Within rev-vdW-DF2, the reaction cyclo[C(CHCH2)CH(O)CHCHCHCH]* → cyclo[C(CHCH)CH(O)CHCHCHCH]* + H* on Ru(10-15) (remark: not checked against measurements) is found to have an energy of reaction with all species adsorbed separately of -0.12 eV.
Within r²SCAN+rVV10, a single Ru adatom on Ge(100)-(2×1), with one H on each dimer atom (including any reaction with the surface) (remark: this method missed its lab check; it reacts with the surface, and a lower structure may well be missing) is found to have an adatom binding energy Eb, free-atom reference (positive = bound) of 4.10 eV.
the formation of Ta(SiH₂CH₃)(CH₃)₂Cl₂ from Ta(CH₃)₃Cl₂ and SiH₂ via gas-phase insertion was studied in transition-state theory with Eckart tunneling on CCSD(T)//ωB97X-D3(BJ) (remark: the same calculation in ωB97M-V missed its lab check on rates; a lower saddle may exist; may be far slower at low pressure; its basis overbinds saddles with such heavy atoms, so the barrier is probably too low), where its log10 of the bimolecular rate constant in cm³/(molecule·s) at 100 °C (high-pressure limit) equals -16.4, its log10 of the bimolecular rate constant in cm³/(molecule·s) at 200 °C (high-pressure limit) equals -15.7, its log10 of the bimolecular rate constant in cm³/(molecule·s) at 300 °C (high-pressure limit) equals -15.2 and its log10 of the bimolecular rate constant in cm³/(molecule·s) at 400 °C (high-pressure limit) equals -14.8.
An O atom (bonded to 1 In and 3 Zn; 3.67 Å from the defect) at an O vacancy holding two H (charge +2; as one H on metal and a hydroxyl; the missing O was bonded to 1 In and 3 Zn; nearest metals Zn at 1.9 Å, Zn at 2.2 Å, In at 2.3 Å, Zn at 2.8 Å and Zn at 3.1 Å) in amorphous indium-zinc oxide (1:5 In:Zn) was studied in LAK on r²SCAN geometries (remark: such values missed their lab check; a learned potential made the glass), where its C_Q (e²qQ/h) of ¹⁷O equals -2.87 MHz.
Within r²SCAN, Ti2AlN (space group P63/mmc) is found to have an average Bader atomic charge, Ti of 1.36 e, an average Bader atomic charge, Al of -0.84 e and an average Bader atomic charge, N of -1.88 e.
Magnesium on the silicon site in β-trisilicon tetranitride (space group P6₃/m) (charge -1, spin 1/2, about Cs symmetry, nucleus: Si with 4 N at 1.72 to 1.74 Å, 1.74 Å from the atom with the most spin, mean of 2 alike) was studied in DD-PBE0 on HSE06 geometries (remark: the isotropic part lacks core polarization), where its isotropic part of the ²⁹Si hyperfine tensor equals 28.5 MHz and its ²⁹Si anisotropic hyperfine parameter b (with A∥ = a + 2b) equals 0.34 MHz.
An O atom (bonded to 1 In, 2 Ga and 1 Zn; 2.70 Å from the defect) at an O vacancy holding one H (charge -1; as H on metal; the missing O was bonded to 1 In and 3 Ga; nearest metals Ga at 1.8 Å, Ga at 2.2 Å, In at 2.2 Å, Ga at 2.4 Å and Ga at 3.0 Å) in a-In–Ga–Zn–O with cation ratio In:Ga:Zn = 1:3:2 was studied in r²SCAN (remark: not checked against measurements; a learned potential made the glass; metals trap two of the electrons, and in HSE06 such forms are almost never as stable as charge +1; includes a lasting rearrangement of the glass; without the cell's charged background, about 0.2 eV higher per unit of positive charge; with the core hole its sign may differ), where its O 1s BE shift (initial state only) vs. mean O BE of the defect-free film equals 0.40 eV and its initial-state O 1s core-level shift (CLS) from the same atom's binding energy in the pristine structure equals 0.05 eV.
Within RPBE ΔSCF on r²SCAN+rVV10 geometries, a Cl atom (bonded to 3 Ir of the surface) of reacted SiCl4 (split into Cl3Si (on Ir) and Cl (on Ir)) on clean Ir(111) (surface concentration Γ = 0.98 nm⁻²) (remark: its lab check passed, but had no case like this; other products may be lower) is found to have a binding energy of the Cl 2p3/2 photoemission line (zero at the Fermi level, calibrated using one measured line) of 198.84 eV.
Within HSE06 on r²SCAN geometries, a Zn atom (bonded to 4 O; 3.37 Å from the defect) at an O vacancy holding one H (charge -1; as H on metal; the missing O was bonded to 3 In; nearest metals In at 1.8 Å, In at 1.9 Å, In at 2.1 Å, Ga at 3.5 Å and In at 3.7 Å) in amorphous In-Ga-Zn oxide (In:Ga:Zn = 3:1:1) (remark: such values missed their lab check; a learned potential made the glass; it may ionize in a larger cell; metals trap two of the electrons, and in HSE06 such forms are almost never as stable as charge +1) is found to have a ⁶⁷Zn NMR quadrupolar coupling parameter C_Q of -12.4 MHz.
the aqueous equilibrium [Au(H2O)2]⁺ + C3H3N2⁻ ⇌ [Au(C3H4N2)(OH)] + H2O (ligand, in any protonation state: pyrazole) was studied in ωB97M-V/SMD//B3LYP-D4 with 12 explicit outer waters (remark: this method missed its lab check; the method's mean absolute error on like measurements is 1.8 log units), where its binding constant expressed as log10 K at 25 °C equals 17.0 and its standard reaction free energy ΔG° at 25 °C equals -96.9 kJ/mol.
Within LDA on r²SCAN+rVV10 geometries, a short-circuited capacitor of tetragonal P4mm PbTiO₃(001) with TiN(001) electrodes (17 cation planes thick, ending in PbO, rock-salt TiN strained to fit the film, abrupt single-domain model) (remark: the same calculation in HSE06 missed its lab check; the electrode is strained by up to 8.1%; carriers spilled into the film in r2SCAN+rVV10, so barriers and fields reflect a pinned band edge, not the interface) is found to have a Φn (P pointing away from the interface) of -0.13 eV, an electron barrier height for polarization directed toward the interface of -0.08 eV, a hole barrier height for polarization directed away from the interface of 1.76 eV and a hole SBH at the interface on the head side of the polarization vector of 1.71 eV.
Within ωB97M-V//ωB97X-D3(BJ), the gas-phase reaction RuO4 + HOSiH2OSiH2OH → RuO3(OSiH2OSiH2OH)(OH) (second reactant: a molecular model of a pair of neighbouring silanols; surface modeled: silica) is found to have a κ_Eck at 100 °C for the highest-lying TS of 2.1, a κ_Eck at 200 °C for the highest-lying TS of 1.6, a κ_Eck at 300 °C for the highest-lying TS of 1.4 and a κ_Eck at 400 °C for the highest-lying TS of 1.3.